## Fe₄Pt₃Pd₂(001) (#12), 23.0 Å film
DFT-PBEsol results
E_vac − E_F: 4.93 eV

## InGa₄NAs₄(11-20) (#160), 7.8 Å film
r²SCAN+D3(BJ) results
E_vac − E_VBM: 5.32 eV

## BaCuF₆ (#166)
DFT-PBEsol results
net magnetization: 0.12 μ_B/atom

## Ba3MnSb2O6 (P-3)
BEEF-vdW results
electronic density of states near the Fermi level (within about 0.4 eV): 0.215 states/eV per atom
spin polarisation of the electronic states near the Fermi level: 11.29 %
maximum local spin moment: 4.312 Bohr magnetons

## La₂NiCu₃Si₄ (#115), Zn on the Cu site (site 1 of 3), 1 in 9
DFT (r2SCAN) results
electronic density of states near the Fermi level (within about 0.4 eV): 0.339 states/eV per atom

## Fe₂CoNi₄ (#139)
DFT-PBEsol results
remark: doubtful: a reported test of magnetic order or of stability may not show what is said of it
maximum local spin moment: 2.445 Bohr magnetons

## barium hydride nitride (Ba₂NH) (#164), (11-20)-oriented surface, 3.9 Å film
WC results
E_vac − E_VBM: 1.81 eV

## FeRh₂Pt (#119)
DFT (r2SCAN) results
lattice parameter along the a axis: 3.819 Å
c-axis lattice parameter: 7.629 Å
ρ_calc: 13.63 g/cm3
average nearest-neighbour interatomic distance: 2.699 Å
min. internuclear distance: 2.699 Å